First-principles data

Compound	Space group	System	Method	Remark	Result
2-cation-layer α-Al2O3(11-20) slab (corundum, R-3c) in vacuum	-	pristine surface, indexed using lattice parameters 4.8, 4.8 and 13.0 Å	PBEsol on r2SCAN+rVV10 geometries	not checked against measurements; it may have no barrier to the lower form; only metastable	E_surf (mean of both faces) 2.1 J m⁻²; energy relative to the bulk α (corundum, R-3c) phase 1139.2 meV per cation; absolute difference in E_vac between the top and bottom surfaces 0.00 eV
Si(111) with every top Si atom bearing a single H	-	etch step (*Si)SiF3 + H2O(g) → *SiH + SiF3(OH)(g) (H2O breaking the last Si-Si back bond; once the site has reacted with 2 HF), lateral cell area of 1.15 nm²	ωB97M-V//r2SCAN+rVV10 with a CCSD(T) cluster correction	r2SCAN+rVV10 missed its lab check on barriers; a lower path may exist	intrinsic activation energy (relative to the adsorbed reactant) 1.81 eV; transition-state energy relative to the separated reactants 1.60 eV; energy barrier of the back reaction from the adsorbed products 3.39 eV
amorphous SiO2 surface with an OH density of 4.1 nm⁻²	-	methoxo(methyl)bis(methylcyclopentadienyl)hafnium adsorbed, 1.45 nm² supercell, gas pressure 10 Pa	transition-state theory on optB88-vdW//r2SCAN+rVV10	not checked against measurements; one patch of a glass that a learned potential made; the reference surface relaxed to a lower form; the slab has a lower form	log10 of the equilibrium fractional coverage of the molecular (non-dissociated) precursor state at 250 °C, ignoring its reactions 0.0
wurtzite GaN with Mg on 25% of the cation sites and Ge on 25% of the cation sites	-	stress-free, one quasi-random Ga24Mg12Ge12N48 cell	DFT (r2SCAN)	the same calculation in r2SCAN+rVV10 missed its lab check	ε∞,⊥ 5.22; high-frequency dielectric constant parallel to the c axis 5.39
GaCl3 adsorbed on Ir(111)-(2×2)-O with 0.25 ML O in fcc hollows	-	coverage 0.98 per nm², reacted: split into GaCl2 (on Ir) and Cl (on Ir), 1 Ga-Cl bond opened	r2SCAN+rVV10	not checked against measurements; counts from the monomer, though the vapour can be largely dimers; other products may be lower	adsorption energy with surface reaction, referenced to the gas-phase molecule (exothermic negative) -2.39 eV
Rh adatom on free-standing 1H-MoTe2 monolayer with a Mo monovacancy	-	at its energetically most favourable site	r2SCAN+rVV10	-	distance of the atom from the monolayer mid-plane 0.00 Å; Bader partial charge of rhodium -0.25 e; Hirshfeld spin moment of Rh 0.12 μB; total magnetisation 1 μB; d_min(Rh–Te) 2.61 Å
clean W(110)	-	reaction Si(OH)(OtBu)3 → Si(OH)(OtBu)2* + OtBu* (Si(OH)(OtBu)3 = tris(tert-butoxy)(hydroxy)silane), lateral cell area: 1.13 nm²	optB88-vdW//r2SCAN+rVV10	r2SCAN+rVV10 missed its lab check on barriers; crowded by its periodic images; the adsorbed molecule has a nearly broken bond	Ea from the adsorbed state 0.06 eV
transition state for the gas-phase ligand-exchange reaction RuCl4 + BH3 → RuHCl3 + BH2Cl	-	S = 0 pathway, step 2 of 2	ωB97X-D3(BJ)	-	Ru–Cl separation for the bond that undergoes scission in the reaction 2.98 Å; MBO of the Ru–Cl bond that breaks in the reaction 0.15; B–H separation for the bond that undergoes scission in the reaction 1.38 Å; MBO of the B–H bond that breaks in the reaction 0.47; Ru-H bond distance (bond that forms during the reaction) 1.67 Å; Mayer bond order of the Ru–H bond formed in the reaction 0.45
In2O3 (Ia-3) with Tl on 3.12% of the In sites (9.5×10²⁰ cm⁻³)	-	periodic array of neutral dopants, site beside 6 O, at the undoped r2SCAN lattice, site symmetry 2, no spin-orbit coupling	HSE06 on r2SCAN geometries	not checked against measurements; another form is close in energy, and other methods may prefer it	host-core-aligned shift of the valence band maximum (VBM) with doping 0.005 eV; unfolded spectral weight of the valence band maximum 99 %; percentage contribution of thallium to the valence band maximum (VBM) 1.2 %; doping-induced conduction band edge shift (aligned at the host cores) -0.073 eV; spectral weight retained by the conduction band edge 99 %; percentage contribution of thallium to the conduction band minimum (CBM) 4.4 %
ZrRhSn	P-62m, No. 189	r2SCAN-relaxed structure	hybrid DFT (HSE06)	-	product of bulk resistivity and electron mean free path for current along a, with constant mean free path 261 ×10⁻¹⁶ Ω m²; (ρ₀λ)_c, constant mean free path 12.6 ×10⁻¹⁶ Ω m²; resistivity × mean free path (constant MFP, based on direction-averaged conductivity) 34.5 ×10⁻¹⁶ Ω m²
gas-phase ion-pair formation e⁻ + MoCpMe → MoMe⁺ + Cp⁻ + e⁻	-	-	ωB97M-V//ωB97X-D3(BJ)	not checked against measurements	thermochemical threshold at 0 K 8.71 eV
the aqueous cleavage of the Si-O bond of Si(OSi(OH)3)2(OH)-OSi(OH)3 (a cluster model of SiO2) by acid hydrolysis with H3O⁺	-	3 further explicit waters, etchant at 1 mol/L, associative path	ωB97M-V/SMD//B3LYP-D4	this method missed its lab check; in ωB97M-V/SMD it lies below a neighboring minimum, so is no barrier from that side; probably too high, as the hydronium must stay beside the bond	TS2 free energy referenced to the free reactants (H-transfer step, T = 25 °C) 91.3 kJ/mol